Q: What does r2SCAN give for ordered CuI0.25Br0.5Cl0.25 (I-42m)?
A: The V/N is 23 A^3/atom.

Q: What does r2SCAN give for RbOsTeO6 (P312)?
A: The E_form is -1.3 eV per atom.